| formula | space group | experiment | method | formation energy [eV atom⁻¹] |
|---|---|---|---|---|
| rhombohedral Sr3NaF6 | R-3m, #166 | - | rev-vdW-DF2 | -3.6 |
| orthorhombic NiGeS | Pmn21, #31 | - | r²SCAN | -0.4 |
| orthorhombic K2Ge3O7 | Cmc21, #36 | - | r2SCAN+rVV10 | -1.9 |
| monoclinic Zr2ScS4 | P2/m, #10 | - | r²SCAN | -1.9 |
| tetragonal Ta2K2O5 | P42/mmc, #131 | - | r²SCAN | -2.6 |
| Pb2PaO4Cl | P4/mmm | - | r²SCAN | -2.5 |
| orthorhombic Tc2SeS3 | Imm2, #44 | - | r²SCAN | -0.7 |
| orthorhombic BeTh2SiB2 | Imm2, #44 | - | r²SCAN | -0.5 |
| tetragonal MgY2Te2 | P4/nmm, #129 | - | PBEsol | -1.0 |
| Zr7ZnP8 | Fm-3m | - | r²SCAN | -1.3 |
| Ba13Sn8Si6As22 | I-42m | - | r2SCAN+rVV10 | -0.9 |
| cubic ZnMo3Ti4 | Im-3m, #229 | - | r²SCAN | -0.1 |
| pilsenite (Bi4Te3) | - | - | r2SCAN+D4 | -0.2 |
| rhombohedral NaSbS2 | R-3m, #166 | - | r²SCAN | -0.7 |
| perovskite-type Rh3CeB | - | - | r²SCAN | -0.8 |
| NbPb4Se2 | P3m1 | - | PBEsol | -0.4 |
| rhombohedral SnPbRb2H2 | R3m, #160 | - | r²SCAN | -0.2 |
| cubic BeIrP | P213, #198 | - | r²SCAN | -0.3 |
| cubic NbTe | Fm-3m, #225 | - | LDA | 0.3 |
| tetragonal CdCaGe | P4/nmm, #129 | - | PBE | -0.4 |
| orthorhombic Li2Te | Pnma, #62 | Li2Te (Fm-3m): formation enthalpy = -85 kcal/mol (298 K) | r²SCAN | -1.1 |
| marshite (CuI) | - | formation enthalpy = -67.8 kJ/mol, or -0.351 eV/atom (marshite, 298 K) | r2SCAN+rVV10 | -0.2 |
| SrSbF5 | Pbcm | - | r2SCAN+rVV10 | -3.3 |
| Sr2CdCl4F2 | P-4m2 | - | rev-vdW-DF2 | -2.7 |